| Formula | Symmetry | Case | Method | Remark | Result |
|---|---|---|---|---|---|
| WMo3 | P4/mmm | -0.75% biaxial strain in the (001) plane | DFT-PBEsol | - | cell parameter a 3.110 Å; c-axis lattice parameter 6.309 Å; theoretical density 12.83 g cm⁻³; average nearest-neighbor distance 2.705 Å; minimum distance from W to its nearest neighbors 2.709 Å; maximum distance from W to its first-shell neighbors 2.709 Å |
| AlZrN2 | R-3m | - | PET-MAD-S 1.6 (machine-learned potential) | - | lowest optical phonon frequency at Γ (imaginary shown as negative) 219.6 cm⁻¹ |
| CdGeAs2 | Amm2 | biaxially strained by -1% in the (001) plane | DFT-PBE | - | electronic density of states near the Fermi level (within about 0.4 eV) 0.280 states/eV per atom; elastic strain energy 0.995 meV per atom; mean biaxial stress (tension positive) -0.567 GPa |
| KBe2BO3H2 | R32 | on the lattice of KBe2BO3F2 | DFT (LDA) | - | computed minimum direct band gap 4.663 eV |
| RhFeGe | P-62m | +6.75% [11-20]/[1-100] shear strain | DFT-PBEsol | - | magnetic moment 0.94 μ_B/atom |
| Mn2SO4F2 | C2/c | - | PBE+U | - | ΔHf -2.29 eV atom⁻¹ |
| Al9Ni6Gd2Er | P6/mmm | - | PBE+U | - | ΔHf -0.65 eV atom⁻¹ |
| Pt2Fe3 | P4/mmm | ferromagnetic | DFT-PBE | - | electronic density of states near the Fermi level (within about 0.4 eV) 0.801 states/eV per atom; electron spin polarization in an energy window around EF -41.11 %; largest local spin magnetic moment μ_spin 2.973 μ_B |
| hexagonal close-packed Cd | - | biaxially strained by -1% in the (0001) plane | AM05 | without LO-TO splitting | maximum zone-center phonon frequency (no LO-TO splitting) 125 cm⁻¹ |
| NbN | Fm-3m | on the lattice of HfN | DFT-PBEsol | - | electronic density of states near the Fermi level (within about 0.2 eV) 0.537 states/eV per atom |
| Al3GaN4 | Pm | - | PET-MAD-S 1.6 (machine-learned potential) | without LO-TO splitting | maximum zone-center phonon frequency (no LO-TO splitting) 742 cm⁻¹ |
| Mn3GaN | P4/mmm | - | optB86b-vdW | not the ground state | magnetic moment 0.00 μ_B/atom |